Relaxed structures from a DFT study of CoAl (Pm-3m); in hydrostatic tension

They can include metastable forms, forms that only their symmetry keeps from distorting, and reference structures, such as a clean host or a free molecule. Many lattices were held, and may come from another functional.

The crystal (CoAl), relaxed in r2SCAN with its hydrostatic tensile strain held at 0.8%:
{"group": "Pm-3m", "cell": {"a": 2.842}, "sites": [["Al", "1b", 0.5, 0.5, 0.5], ["Co", "1a", 0, 0, 0]]}

The crystal (CoAl), relaxed in r2SCAN with its hydrostatic tensile strain held at 2%:
{"group": "Pm-3m", "cell": {"a": 2.876}, "sites": [["Al", "1b", 0.5, 0.5, 0.5], ["Co", "1a", 0, 0, 0]]}

The crystal (CoAl), relaxed in r2SCAN with its hydrostatic tensile strain held at 4%:
{"group": "Pm-3m", "cell": {"a": 2.933}, "sites": [["Al", "1b", 0.5, 0.5, 0.5], ["Co", "1a", 0, 0, 0]]}

The crystal (CoAl), relaxed in r2SCAN with its hydrostatic tensile strain held at 6%:
{"group": "Pm-3m", "cell": {"a": 2.989}, "sites": [["Al", "1b", 0.5, 0.5, 0.5], ["Co", "1a", 0, 0, 0]]}

The crystal (CoAl), relaxed in r2SCAN with its hydrostatic tensile strain held at 8%:
{"group": "Pm-3m", "cell": {"a": 3.045}, "sites": [["Al", "1b", 0.5, 0.5, 0.5], ["Co", "1a", 0, 0, 0]]}

The crystal (CoAl), relaxed in r2SCAN with its hydrostatic tensile strain held at 10%:
{"group": "Pm-3m", "cell": {"a": 3.102}, "sites": [["Al", "1b", 0.5, 0.5, 0.5], ["Co", "1a", 0, 0, 0]]}

The crystal (CoAl), relaxed in r2SCAN with its hydrostatic tensile strain held at 12%:
{"group": "Pm-3m", "cell": {"a": 3.158}, "sites": [["Al", "1b", 0.5, 0.5, 0.5], ["Co", "1a", 0, 0, 0]]}

The crystal (CoAl), relaxed in r2SCAN with its hydrostatic tensile strain held at 14%:
{"group": "Pm-3m", "cell": {"a": 3.215}, "sites": [["Al", "1b", 0.5, 0.5, 0.5], ["Co", "1a", 0, 0, 0]]}

The crystal (CoAl), relaxed in r2SCAN with its hydrostatic tensile strain held at 16%:
{"group": "Pm-3m", "cell": {"a": 3.271}, "sites": [["Al", "1b", 0.5, 0.5, 0.5], ["Co", "1a", 0, 0, 0]]}

The crystal (CoAl), relaxed in r2SCAN with its hydrostatic tensile strain held at 18%:
{"group": "Pm-3m", "cell": {"a": 3.327}, "sites": [["Al", "1b", 0.5, 0.5, 0.5], ["Co", "1a", 0, 0, 0]]}

The crystal (CoAl), relaxed in r2SCAN with its hydrostatic tensile strain held at 20%:
{"group": "Pm-3m", "cell": {"a": 3.384}, "sites": [["Al", "1b", 0.5, 0.5, 0.5], ["Co", "1a", 0, 0, 0]]}

The crystal (CoAl), relaxed in PBEsol with its hydrostatic tensile strain held at 0.8%:
{"group": "Pm-3m", "cell": {"a": 2.847}, "sites": [["Al", "1b", 0.5, 0.5, 0.5], ["Co", "1a", 0, 0, 0]]}

The crystal (CoAl), relaxed in PBEsol with its hydrostatic tensile strain held at 2%:
{"group": "Pm-3m", "cell": {"a": 2.881}, "sites": [["Al", "1b", 0.5, 0.5, 0.5], ["Co", "1a", 0, 0, 0]]}

The crystal (CoAl), relaxed in PBEsol with its hydrostatic tensile strain held at 4%:
{"group": "Pm-3m", "cell": {"a": 2.937}, "sites": [["Al", "1b", 0.5, 0.5, 0.5], ["Co", "1a", 0, 0, 0]]}

The crystal (CoAl), relaxed in PBEsol with its hydrostatic tensile strain held at 6%:
{"group": "Pm-3m", "cell": {"a": 2.994}, "sites": [["Al", "1b", 0.5, 0.5, 0.5], ["Co", "1a", 0, 0, 0]]}

The crystal (CoAl), relaxed in PBEsol with its hydrostatic tensile strain held at 8%:
{"group": "Pm-3m", "cell": {"a": 3.05}, "sites": [["Al", "1b", 0.5, 0.5, 0.5], ["Co", "1a", 0, 0, 0]]}

The crystal (CoAl), relaxed in PBEsol with its hydrostatic tensile strain held at 10%:
{"group": "Pm-3m", "cell": {"a": 3.106}, "sites": [["Al", "1b", 0.5, 0.5, 0.5], ["Co", "1a", 0, 0, 0]]}

The crystal (CoAl), relaxed in PBEsol with its hydrostatic tensile strain held at 12%:
{"group": "Pm-3m", "cell": {"a": 3.163}, "sites": [["Al", "1b", 0.5, 0.5, 0.5], ["Co", "1a", 0, 0, 0]]}

The crystal (CoAl), relaxed in PBEsol with its hydrostatic tensile strain held at 14%:
{"group": "Pm-3m", "cell": {"a": 3.219}, "sites": [["Al", "1b", 0.5, 0.5, 0.5], ["Co", "1a", 0, 0, 0]]}

The crystal (CoAl), relaxed in PBEsol with its hydrostatic tensile strain held at 16%:
{"group": "Pm-3m", "cell": {"a": 3.276}, "sites": [["Al", "1b", 0.5, 0.5, 0.5], ["Co", "1a", 0, 0, 0]]}

The crystal (CoAl), relaxed in PBEsol with its hydrostatic tensile strain held at 18%:
{"group": "Pm-3m", "cell": {"a": 3.332}, "sites": [["Al", "1b", 0.5, 0.5, 0.5], ["Co", "1a", 0, 0, 0]]}

The crystal (CoAl), relaxed in PBEsol with its hydrostatic tensile strain held at 20%:
{"group": "Pm-3m", "cell": {"a": 3.389}, "sites": [["Al", "1b", 0.5, 0.5, 0.5], ["Co", "1a", 0, 0, 0]]}

The crystal (CoAl), relaxed in RPBE with its hydrostatic tensile strain held at 0.8%:
{"group": "Pm-3m", "cell": {"a": 2.896}, "sites": [["Al", "1b", 0.5, 0.5, 0.5], ["Co", "1a", 0, 0, 0]]}

The crystal (CoAl), relaxed in RPBE with its hydrostatic tensile strain held at 2%:
{"group": "Pm-3m", "cell": {"a": 2.931}, "sites": [["Al", "1b", 0.5, 0.5, 0.5], ["Co", "1a", 0, 0, 0]]}

The crystal (CoAl), relaxed in RPBE with its hydrostatic tensile strain held at 4%:
{"group": "Pm-3m", "cell": {"a": 2.988}, "sites": [["Al", "1b", 0.5, 0.5, 0.5], ["Co", "1a", 0, 0, 0]]}

The crystal (CoAl), relaxed in RPBE with its hydrostatic tensile strain held at 6%:
{"group": "Pm-3m", "cell": {"a": 3.046}, "sites": [["Al", "1b", 0.5, 0.5, 0.5], ["Co", "1a", 0, 0, 0]]}

The crystal (CoAl), relaxed in RPBE with its hydrostatic tensile strain held at 8%:
{"group": "Pm-3m", "cell": {"a": 3.103}, "sites": [["Al", "1b", 0.5, 0.5, 0.5], ["Co", "1a", 0, 0, 0]]}

The crystal (CoAl), relaxed in RPBE with its hydrostatic tensile strain held at 10%:
{"group": "Pm-3m", "cell": {"a": 3.16}, "sites": [["Al", "1b", 0.5, 0.5, 0.5], ["Co", "1a", 0, 0, 0]]}

The crystal (CoAl), relaxed in RPBE with its hydrostatic tensile strain held at 12%:
{"group": "Pm-3m", "cell": {"a": 3.218}, "sites": [["Al", "1b", 0.5, 0.5, 0.5], ["Co", "1a", 0, 0, 0]]}

The crystal (CoAl), relaxed in RPBE with its hydrostatic tensile strain held at 14%:
{"group": "Pm-3m", "cell": {"a": 3.275}, "sites": [["Al", "1b", 0.5, 0.5, 0.5], ["Co", "1a", 0, 0, 0]]}

The crystal (CoAl), relaxed in RPBE with its hydrostatic tensile strain held at 16%:
{"group": "Pm-3m", "cell": {"a": 3.333}, "sites": [["Al", "1b", 0.5, 0.5, 0.5], ["Co", "1a", 0, 0, 0]]}

The crystal (CoAl), relaxed in RPBE with its hydrostatic tensile strain held at 18%:
{"group": "Pm-3m", "cell": {"a": 3.39}, "sites": [["Al", "1b", 0.5, 0.5, 0.5], ["Co", "1a", 0, 0, 0]]}

The crystal (CoAl), relaxed in RPBE with its hydrostatic tensile strain held at 20%:
{"group": "Pm-3m", "cell": {"a": 3.448}, "sites": [["Al", "1b", 0.5, 0.5, 0.5], ["Co", "1a", 0, 0, 0]]}
